We ran harmonic transition-state theory on RPBE//rev-vdW-DF2 on BO* dissociation to B* and O* on Ru/Si-terminated RuSi(110) (CsCl structure) (remark: the surface itself rearranges) and found that its log10 of the forward rate constant in s⁻¹ (200 °C) is -15.9, its log10 of the forward rate constant in s⁻¹ (300 °C) is -11.1, its log10 of the forward rate constant in s⁻¹ (400 °C) is -7.7 and its log10 of the backward rate constant in s⁻¹ (300 °C, per site at unit coverages) is 4.9.
We ran ωB97M-V/SMD//B3LYP-D4 on the aqueous reaction H2O + H16Si10 (SMILES [SiH2]1[SiH]2[SiH2][SiH]3[SiH2][SiH]1[SiH2][SiH]([SiH2]2)[SiH2]3) → H18OSi10 (SMILES O[SiH]1[SiH2][SiH]2[SiH2][SiH]([SiH3])[SiH2][SiH]([SiH2]1)[SiH2]2) (undissociated molecules at 1 mol/L in pure water, no explicit solvent) (remark: checked against only a few measurements) and found that its Gibbs energy of reaction at 25 °C is -21.1 kJ/mol and its electronic energy of reaction is -39.2 kJ/mol.
We ran optB88-vdW//rev-vdW-DF2 on Al–acac bond scission (Al(acac)I2* → AlI$_{2}$* + acac*) over Al/Co-terminated CoAl(110) (acac: acetylacetonate) (remark: the same calculation in rev-vdW-DF2 missed its lab check; an adsorbate has partly split; the program warned about an electronic state; the barrier may be far too high, as the path may not begin at the reactant's lowest pose) and found that its activation barrier from the adsorbed reactant is 1.55 eV.
We ran B2GP-PLYP-D3(BJ)//ωB97X-D3(BJ) on dissociative electron attachment to gas-phase RuO$_{2}$Br yielding RuOBr⁻ + O (remark: not checked against measurements) and found that its thermochemical threshold energy at 0 K is 3.04 eV.
When the reaction Ti(N(CH3)2)2Cl2(g) + Si2Cl6(g) + 3 H2(g) → TiSi2(s) + 2 CH3NCH2(g) + 8 HCl(g) is calculated with RPBE//rev-vdW-DF2 (remark: this method missed its lab check, putting depositions too far uphill), the electronic reaction energy is 8.04 eV, the reaction free energy with each gas at 1 bar (200 °C) is 4.27 eV, the reaction free energy with each gas at 1 bar (300 °C) is 3.56 eV and the reaction free energy with each gas at 1 bar (400 °C) is 2.85 eV.
We ran scalar-relativistic ωB97M-V on a two-atom system of uncharged La and Au in free space (lowest electronic state found, relative to the separate atoms) (remark: not checked against measurements) and found that its interaction energy (1.5 Å apart) is 34.63 eV, its interaction energy (1.6 Å apart) is 21.77 eV, its interaction energy (1.8 Å apart) is 7.994 eV, its interaction energy (2 Å apart) is 1.863 eV, its interaction energy (2.2 Å apart) is -0.919 eV and its interaction energy (2.4 Å apart) is -2.232 eV.
When the gas-phase dissociation SiF(OMe)⁺ → SiF⁺ + OCH3 is calculated with ωB97M-V//ωB97X-D3(BJ) (remark: not checked against measurements), the dissociation energy at 0 K is 2.60 eV.
When an O dangling bond (backed by one Hf) near the interface of amorphous HfO2 on monolayer WSe2 (1.2 Å into the amorphous HfO2 from interface 1, total charge 0, reaction: O-H + H′2 → O-H′ + HH′) is calculated with HSE06+D3(BJ) (remark: one path at one site in one model; not checked against measurements), the reaction energy (final less initial state) is 0.00 eV.
When GaAs in F$\bar{4}$3m, #216 (in uniaxial strain normal to (110), lateral lattice held) is calculated with DFT-r2SCAN (remark: on a k-mesh that may miss the band edges), the calculated band gap (at 15% tensile strain) is 0.14 eV, the calculated band gap (at 18% tensile strain) is 0.02 eV, the calculated band gap (at 21% tensile strain) is 0.00 eV, the calculated band gap (at 24% tensile strain) is 0.00 eV, the calculated band gap (at 27% tensile strain) is 0.00 eV and the calculated band gap (at 30% tensile strain) is 0.00 eV.
When S on the O site in WO$_{3}$ in P2$_{1}$/c, #14 (on the 4e site with 2 W neighbours at a mean 1.97 Å, in the growth that favours it most, with chemical potentials relative to the elements of 0 eV for S and -2.18 eV for O) is calculated with r2SCAN with HSE06 band edges (remark: a lower state may be missing; not converged with the cell's size; not checked against measurements), the formation energy with Fermi level at valence band top (charge +3) is -4.60 eV and the formation energy with Fermi level at valence band top (charge +2) is -2.81 eV.
We ran a collision-limit estimate on ωB97M-V//PBE0-D3(BJ) on the gas-phase reaction GeI → Ge + I (remark: not checked against measurements; spin-orbit coupling is treated only roughly) and found that its log10 of an upper bound on the high-pressure rate constant in s⁻¹ (200 °C) is -14.3, its log10 of an upper bound on the high-pressure rate constant in s⁻¹ (300 °C) is -9.3 and its log10 of an upper bound on the high-pressure rate constant in s⁻¹ (400 °C) is -5.8.
When the [Ge(C$_{3}$H$_{4}$O$_{3}$)(OH)$_{2}$(H$_{2}$O)] species in an aqueous medium (trigonal bipyramidal, singlet, ligand bound by 1 alcohol O and 1 carboxyl O; ligand, in any protonation state: L-lactate) is calculated with B3LYP-D4/C-PCM with no outer waters, the bond length from Ge to the ligand's alcohol O is 1.797 Å, the bond length from Ge to the ligand's carboxyl O is 1.909 Å, the bond length from Ge to hydroxide is 1.780 Å and the bond length from Ge to water is 2.075 Å.
When the reaction CH3* → CH3(g) (desorption of a radical) at a surface In atom on otherwise clean (110)-oriented InP surface (a neighbouring P bears nothing, 1.47 nm² cell) is calculated with r2SCAN+rVV10, the length of the In-C bond before it breaks is 2.16 Å.
We ran r2SCAN+rVV10//rev-vdW-DF2 on the reaction Ru(dmbd)(CO)2* → Ru(dmbd)(CO)* + CO* on Al-terminated RuAl(100) (dmbd: 2,3-dimethylbutadiene) (remark: the same calculation in rev-vdW-DF2 missed its lab check) and found that its activation barrier from the adsorbed reactant is 0.38 eV.
We ran PBEsol + Boltzmann transport with a constant mean free path on Au$_{5}$Ba in P6/mmm, #191 (r2SCAN structure) (remark: not checked against measurements) and found that its transverse orbital magnetoresistance Δρ/ρ (averaged over three axes, with field times mean free path at 100 T nm) is 3.4 %, its transverse orbital magnetoresistance Δρ/ρ (averaged over three axes, with field times mean free path at 1000 T nm) is 70 %, its longitudinal orbital magnetoresistance Δρ/ρ (averaged over three axes, with field times mean free path at 100 T nm) is 1.8 % and its longitudinal orbital magnetoresistance Δρ/ρ (averaged over three axes, with field times mean free path at 1000 T nm) is 29 %.
We ran ωB97M(2)//PBE0-D3(BJ) on the gas-phase reaction Rh(hfac)(chd) + H2 → RhH(chd) + Hhfac (chd: 1,3-cyclohexadiene, hfac: hexafluoroacetylacetonato) (remark: not checked against measurements; the saddle lies below the separated products; oxidative addition wasn't searched) and found that its activation enthalpy at 298 K (one step, from separated reactants) is 111.7 kJ/mol.
When Pb$_{2}$Ag$_{5}$O$_{6}$ in P$\bar{3}$1m, #162 (r2SCAN structure) is calculated with LAK, the mean Fermi velocity is 6.14 ×10⁵ m/s.
When a free-standing (101) film of 4 cation layers cut from polar orthorhombic (Pca21) Hf0.5Zr0.5O2 (polar axis c, Hf and Zr in alternate planes, with 3 H2O taken up on each face and 1 × (H⁺ taken off on the positive face and H⁺ added on the negative face) per 37 Å² cell) is calculated with one-shot HSE06 on r2SCAN+rVV10 orbitals and geometries (remark: not checked against measurements; sensitive to the arrangement of H; the k-mesh can miss a band edge), the electron affinity (from the bulk band edge, polarization's positive face) is 1.83 eV and the electron affinity (from the bulk band edge, polarization's negative face) is 0.70 eV.
When a C atom (in C2H6N; bonded to 3 H and N; C-N 1.47 Å) of the adsorbed product of the step Hf(NMe2)4 → Hf(NMe2)3* + NMe2* on bare AlN(10-10) (coverage 1.08 per nm²) is calculated with r2SCAN+rVV10 (remark: the product may have lower forms), the shortest bond length C-H is 1.08 Å, the longest bond length C-H is 1.10 Å and the height above the adsorbate-free surface's top heavy atom is 2.6 Å.
When an ordered monolayer of the thiol C2H6S (R-SH → RS* + ½ H2, R = ethyl) on bare Mo(110) (3.58 molecules per nm², 1 per cell) is calculated with rev-vdW-DF2 (remark: this kind of calculation missed its lab check), the monolayer thickness (from the uncoated surface's top atom to the molecules', not counting H) is 3.8 Å.
When an As vacancy near the Al$_{2}$O$_{3}$/cation-terminated In$_{0.5}$Ga$_{0.5}$As(001) interface (1.9 Å into the In0.5Ga0.5As from interface 2, the lower cation-terminated (001) face of In0.5Ga0.5As against Al2O3, at a site bonded to 2 Ga + 2 In, Fermi level at the VBM of In0.5Ga0.5As, against grey As) is calculated with HISS (remark: one site in one model; the defect moves or rebonds away from this site; not checked against measurements), the formation energy (charge +3) is 1.10 eV and the formation energy (charge +2) is 1.64 eV.
When gaseous Si(OMe)3(StBu)⁺ (doublet, cation of: (tert-butanethiolato)trimethoxysilane) is calculated with ωB97X-D3(BJ), the Si-O distance (center to ligand) is 1.596 Å, the Si-S distance is 2.252 Å, the smallest O-Si-O angle is 113 degrees, the largest O-Si-O angle is 117 degrees, the smallest O-Si-S angle is 100 degrees and the largest O-Si-S angle is 107 degrees.
We ran transition-state theory on HSE06-D3(BJ)//r2SCAN+rVV10 with a ωB97M-V cluster correction on the etch step (*Ge)2(*GeH)Si(OH) + HF(g) + HF(g) → (*Ge)2(*GeH)SiF + HF(g) + H2O(g) (HF replacing OH, with a second HF as the proton's relay) on slab of Si$_{0.5}$Ge$_{0.5}$(100) with OH and H bonded to the Si and Ge atoms of each dimer, respectively, on alternating sides of the row (at the Si that starts bonded to O at 1.66, Ge at 2.39, Ge at 2.39 and Ge at 2.46 Å, whose 1.66 Å bond breaks, 1.22 nm² cell) (remark: r2SCAN+rVV10 missed its lab check on barriers; one random arrangement of the alloy) and found that its log10 of the rate constant of crossing the barrier in s⁻¹ (from the adsorbed state, 25 °C) is -2.3, its log10 of the rate constant of crossing the barrier in s⁻¹ (from the adsorbed state, 250 °C) is 3.7 and its log10 of the rate constant of crossing the barrier in s⁻¹ (from the adsorbed state, 600 °C) is 6.8.
When a complex of N on the O site and a H interstitial defect in anatase TiO$_{2}$ in I4$_{1}$/amd, #141 (charge 0) is calculated with DFT-r2SCAN, the Bader charge of O (mean over 2 atoms 3.3 Å from the defect's centre) is -1.17 e and the Bader charge of Ti (one atom 3.5 Å from the defect's centre) is 2.32 e.
When the gas-phase reaction Rh(cod)Cp → Rh(cyclo[CH2CH2CHCHCH2CHCHCH]) + CpH (cod: 1,5-cyclooctadiene) is calculated with r2SCAN+rVV10//PBE0-D3(BJ) (remark: not checked against measurements; a ground state's spin is unsure), the reaction enthalpy at 298 K is 388.7 kJ/mol.
When Pb on the Si site in alpha-quartz SiO$_{2}$ (in its lowest form at each charge) is calculated with DD-r2SCAN (remark: a doubtful state; not checked against measurements), the relaxation volume (charge -2, Fermi level at the valence band top) is 30.8 Å³, the relaxation volume (charge -2, Fermi level at the conduction band bottom) is -10.5 Å³, the slope of the formation energy with tensile biaxial strain in the (001) plane (charge -2, Fermi level at the valence band top) is -179 meV/%, the slope of the formation energy with tensile strain under uniaxial stress along [100] (charge -2, Fermi level at the valence band top, minimum over orientations) is -122 meV/% and the slope of the formation energy with tensile strain under uniaxial stress along [100] (charge -2, Fermi level at the valence band top, maximum over orientations) is -18 meV/%.
We ran rev-vdW-DF2 on the band of the umbrella of GeH3 bonded to Si (one mode per cell) at the reacting site before the step GeH3* → GeH* + H2(g) (at two bonded surface atoms (Si-GeH3 and Si-H)) on otherwise H-covered Si(110) (1.3 nm² cell) and found that its harmonic wavenumber is 757 cm-1.
When a near-interface C–H complex (C on the Si site) in SiO$_{2}$/Si(001) (3.8 Å into the Si from interface 1) is calculated with TASK (remark: one site in one model; one charge is only metastable; the same calculation in HSE06 missed its lab check), the transition level above valence band of Si (+1/0) is -0.19 eV.
We ran DFT-r2SCAN on an In atom (bonded to 5 O; 3.33 Å from the defect) at an O vacancy (charge 0; the missing O was bonded to 1 In and 2 Ga; nearest metals Ga at 1.7 Å, In at 1.9 Å, Ga at 2.4 Å, In at 3.3 Å and Ga at 3.4 Å) in amorphous InGaZnO$_{4}$ generated with a cooling rate of 3 K/ps (remark: such values missed their lab check, which had only other elements; a learned potential made the glass; the sign means little, as η is near 1) and found that its quadrupole coupling C_Q of ¹¹⁵In is -271 MHz and its field-gradient asymmetry η is 0.94.
We ran DFT-HSE06 on Au on the Hf site in m-HfO$_{2}$ (net spin 1 μB at charge 0 and 0 μB at charge -1) (remark: one charge is never the lowest (negative U); the host also self-traps holes; such energies were too low in their lab check) and found that its vertical photoionization energy (hole release from charge 0) is 2.60 eV.
When a Ga atom (bonded to 4 O; 2.97 Å from the defect) at interstitial H (charge -1; as H on metal; nearest metals Zn at 1.6 Å, Zn at 1.7 Å, Zn at 2.9 Å, In at 2.9 Å and Ga at 3.0 Å) in amorphous In-Ga-Zn-O (In:Ga:Zn = 5:1:3) is calculated with DFT-r2SCAN (remark: such values missed their lab check; a learned potential made the glass; usually not the lowest form at this charge), the quadrupole coupling C_Q of ⁷¹Ga is 15.4 MHz and the field-gradient asymmetry η is 0.83.
When substitutional P on the Se site in freestanding 1T-ZrSe$_{2}$ monolayer is calculated with DFT-HSE06 (remark: such sites, shapes and spins missed their lab check), the net spin moment (charge -1) is 0.0 μB, the distance from the P atom to its nearest neighbour, Zr (charge -1) is 2.52 Å and the Bader charge of the P atom (charge -1) is -1.25 e.